Calculated properties

## amorphous In-Zn-O with In:Zn = 2:1, O atom (bonded to 2 In and 2 Zn at 1.89 to 2.48 Å), defect-free, quenched sample 3
HSE06 on r2SCAN geometries results
remark: such values missed their lab check; a learned potential made the glass
quadrupole coupling C_Q of ¹⁷O: 1.76 MHz

## bimolecular gas-phase exchange MoH2Cl3 + AlH3 → MoH3Cl2 + AlH2Cl
ωB97X-D3(BJ) results
reaction entropy at 298 K and 1 bar: 2.3 J/(mol K)
zero-point contribution to the reaction enthalpy: 7.5 kJ/mol

## an extra Hf atom in amorphous W36Si14N50, relaxed from the largest voids, mean over sites
RPBE on r2SCAN geometries results
remark: the same calculation in r2SCAN missed its lab check; a learned potential made the glass; an estimate, as the glass settled further at some sites; single hops understate the barrier to diffusion
solution energy at the easiest hop's saddle (against bulk Hf): 0.36 eV

## BP (F-43m), Mn on B's site at the B core of the 30° Shockley partial, Burgers vector 1/6⟨112⟩, line along ⟨110⟩, glide plane (111), core structure: glide set, with its core atoms paired along the line, one defect per 12.8 Å of line
r2SCAN results
remark: not checked against measurements
transition level above the bulk valence band (+1/0, at the core): 0.72 eV
transition level above the bulk valence band (+1/0, in the bulk): 0.31 eV
transition level above the bulk valence band (0/-1, in the bulk): 0.86 eV

## a bilayer of HfSSe (S-Hf-Se from the bottom) on GaSe in AbbA BcA stacking, sites lettered from the bottom, anions in capitals, strained to a common lattice
rev-vdW-DF2 with spin-orbit coupling results
remark: not checked against measurements
valence band maximum relative to the vacuum above (at Γ): -5.914 eV
share of the valence band maximum on layer 1 from the bottom: 2 %
share of the valence band maximum on layer 2 from the bottom: 98 %
conduction band minimum relative to the vacuum above (at M): -5.192 eV
share of the conduction band minimum on layer 1 from the bottom: 1 %
share of the conduction band minimum on layer 2 from the bottom: 99 %

## CaF2 (#225), vacancy-assisted diffusion of substitutional Na on Ca sites, path: the lowest for long-range travel, charge -3
PBEsol results
remark: the pair may not be bound; not checked against measurements
lowest principal value of the saddle's elastic dipole less the ground state's orientation average (positive if it expands the crystal): -1.3 eV
middle principal value of the saddle's elastic dipole less the ground state's orientation average (positive if it expands the crystal): 6.8 eV
highest principal value of the saddle's elastic dipole less the ground state's orientation average (positive if it expands the crystal): 11.3 eV

## In-Ga-Zn oxide (amorphous, 3:1:2 metal atomic ratio), metal atom (of those within 4 Å) whose 1s level changes most at an O vacancy (charge +2)
r2SCAN results
remark: such values missed their lab check, which had only other elements; a learned potential made the glass; some sites aren't minima in HSE06; some sites include a lasting rearrangement of the glass
size of the quadrupole coupling C_Q of ¹¹⁵In (mean over 17 sites where that is In): 270 MHz
size of the quadrupole coupling C_Q of ¹¹⁵In (lowest of 17 sites where that is In): 81 MHz
size of the quadrupole coupling C_Q of ¹¹⁵In (highest of 17 sites where that is In): 409 MHz
scatter (1σ) of the size of the quadrupole coupling C_Q of ¹¹⁵In (over 17 sites where that is In): 87 MHz
size of the quadrupole coupling C_Q of ¹¹⁵In (mean over the 11 sites where it's bonded to 5 O): 280 MHz

## gaseous MgCl(NEtMe), name: chloro(ethylmethylamido)magnesium
G0W0@ωB97X-D3(BJ)//ωB97X-D3(BJ) results
binding energy of occupied level 1 (counted from the highest, with levels of like energy grouped): 8.0 eV